First-principles data

Ag3Cu5O4 in Cm, +1.6% uniaxial strain along [001] by PBEsol (remark: doubtful: the gap is so narrow that the bands may be inverted) => hole mass (harmonic mean over directions) 0.514 m_e
hafnium zirconate in P-4m2, on the lattice of HfTiO4 by PBEsol+U => hole mass (harmonic mean over directions) 0.977 m_e
CsKGe2Br6 in Pm, -2% uniaxial strain along [100] by rev-vdW-DF2 (remark: doubtful) => hole mass (harmonic mean over directions) 2.244 m_e
SrAl2TiO6 in I-42m by r2SCAN => hole mass (harmonic mean over directions) 1.048 m_e
Na4SnS4 in P-421c, +2% uniaxial strain along [110], other dimensions held by PBE => hole mass (harmonic mean over directions) 1.097 m_e, energy relative to the unstrained cell 0.648 meV/atom, uniaxial stress, positive in tension 0.607 GPa
HfTi3O8 in C222, +2.25% uniaxial strain along [100] by LDA (remark: doubtful) => hole mass (harmonic mean over directions) 2.054 m_e
calcium zirconium trioxide in Cm by r2SCAN (remark: doubtful) => hole mass (harmonic mean over directions) 3.011 m_e
Mg2ZnO3 in P3m1, -1.6% biaxial strain in the (0001) plane by LDA => hole mass (harmonic mean over directions) 0.975 m_e, energy relative to the unstrained cell 3.979 meV/atom, mean in-plane stress, positive in tension -3.423 GPa
Ba3Ti2SnO9 in Cmmm, -3% biaxial strain in the (001) plane by r2SCAN (remark: doubtful) => hole mass (harmonic mean over directions) 1.204 m_e
Y2TaNbO8 in P2, at 4 GPa by PBEsol => hole mass (harmonic mean over directions) 1.761 m_e
cubic perovskite caesium cadmium fluoride, -0.8% biaxial strain in the (001) plane by PW91 (remark: doubtful) => hole mass (harmonic mean over directions) 1.017 m_e
magnesium metagermanate in Cm, +1% uniaxial strain along [100], other dimensions held by PBEsol (remark: doubtful: the gap is so narrow that the bands may be inverted) => hole mass (harmonic mean over directions) 3.863 m_e
AlB5N6 in R32, +0.8% uniaxial strain along [11-20] by GFN1-xTB (tight binding) => hole mass (harmonic mean over directions) 1.434 m_e, energy relative to the unstrained cell 1.101 meV/atom, uniaxial stress, positive in tension 4.304 GPa
LaScAl2O6 in I-42m, at 1.5 GPa by PBE => hole mass (harmonic mean over directions) 1.059 m_e
α-germanium(II) selenide, -1.5% uniaxial strain along [001] by LDA (remark: doubtful) => hole mass (harmonic mean over directions) 0.386 m_e
Sr2InPO6 in P4/mmm by AM05 => hole mass (harmonic mean over directions) 0.617 m_e
cubic perovskite yttrium monoaluminate by PW91 => hole mass (harmonic mean over directions) 0.755 m_e
In2GaP3 in I-4m2, -3% biaxial strain in the (110) plane by PBEsol => hole mass (harmonic mean over directions) 0.150 m_e, energy relative to the unstrained cell 14.67 meV/atom, mean in-plane stress, positive in tension -3.396 GPa
marcasite-type osmium diphosphide in Pnnm by PBEsol (remark: doubtful) => hole mass (harmonic mean over directions) 0.957 m_e
MgZnSSe in P3m1 by PBEsol+U => hole mass (harmonic mean over directions) 0.451 m_e
Cu2AlInTe4 in I-4 by r2SCAN => hole mass (harmonic mean over directions) 0.227 m_e
VCoSi in F-43m by PBE => hole mass (harmonic mean over directions) 0.692 m_e
Sn3GeO4 in Cm by LDA => hole mass (harmonic mean over directions) 1.165 m_e
BAlP2 in R3m by r2SCAN => hole mass (harmonic mean over directions) 0.350 m_e